Calculated properties

crystal	space group	theory	result
monoclinic Au₄MgY	C2/m, #12	DFT-r2SCAN	interband contribution to ε2 at 0.5 eV 28; interband contribution to ε2 at 0.75 eV 29; interband contribution to ε2 at 1 eV 21; interband contribution to ε2 at 1.25 eV 20; interband contribution to ε2 at 1.5 eV 17; interband contribution to ε2 at 2 eV 20
tetragonal AcEuS₂	P4/mmm, #123	r²SCAN+rVV10	interband contribution to ε2 at 3 eV 0.91; interband contribution to ε2 at 5 eV 3.4
orthorhombic Ga₃CuBa	Cmcm, #63	DFT-r2SCAN	interband contribution to ε2 at 3 eV 13; interband contribution to ε2 at 5 eV 6.1
tetragonal Pd₁₂Sr	I4/mmm, #139	DFT-r2SCAN	interband contribution to ε2 at 0.5 eV 116; interband contribution to ε2 at 0.75 eV 57; interband contribution to ε2 at 1 eV 35; interband contribution to ε2 at 1.25 eV 33; interband contribution to ε2 at 1.5 eV 26; interband contribution to ε2 at 2 eV 19
orthorhombic Pd₅MgSc₂	Pbam, #55	DFT-r2SCAN	interband contribution to ε2 at 3 eV 15; interband contribution to ε2 at 5 eV 8.1
NdNi2P2	I4/mmm	DFT-r2SCAN	interband contribution to ε2 at 0.5 eV 19; interband contribution to ε2 at 0.75 eV 30; interband contribution to ε2 at 1 eV 33; interband contribution to ε2 at 1.25 eV 25; interband contribution to ε2 at 1.5 eV 19; interband contribution to ε2 at 2 eV 15
monoclinic PdLaCaGe₂	C2/m, #12	DFT-r2SCAN	interband contribution to ε2 at 0.5 eV 34; interband contribution to ε2 at 0.75 eV 21; interband contribution to ε2 at 1 eV 21; interband contribution to ε2 at 1.25 eV 21; interband contribution to ε2 at 1.5 eV 18; interband contribution to ε2 at 2 eV 15
SrPdSi	P213	DFT-r2SCAN	interband contribution to ε2 at 0.5 eV 26; interband contribution to ε2 at 0.75 eV 37; interband contribution to ε2 at 1 eV 32; interband contribution to ε2 at 1.25 eV 23; interband contribution to ε2 at 1.5 eV 16; interband contribution to ε2 at 2 eV 18
tetragonal IrRh₂Ta₃	P4/mmm, #123	DFT-r2SCAN	interband contribution to ε2 at 0.5 eV 38; interband contribution to ε2 at 0.75 eV 22; interband contribution to ε2 at 1 eV 15; interband contribution to ε2 at 1.25 eV 13; interband contribution to ε2 at 1.5 eV 12; interband contribution to ε2 at 2 eV 22
orthorhombic SnGaIrCa	Cmc2₁, #36	DFT-r2SCAN	interband contribution to ε2 at 3 eV 10; interband contribution to ε2 at 5 eV 6.9
Ba2MgPt4In3	P-4m2	DFT-r2SCAN	interband contribution to ε2 at 0.5 eV 64; interband contribution to ε2 at 0.75 eV 39; interband contribution to ε2 at 1 eV 29; interband contribution to ε2 at 1.25 eV 29; interband contribution to ε2 at 1.5 eV 20; interband contribution to ε2 at 2 eV 12
orthorhombic GaZr₂P	Cmcm, #63	DFT-r2SCAN	interband contribution to ε2 at 0.5 eV 54; interband contribution to ε2 at 0.75 eV 37; interband contribution to ε2 at 1 eV 25; interband contribution to ε2 at 1.25 eV 20; interband contribution to ε2 at 1.5 eV 17; interband contribution to ε2 at 2 eV 15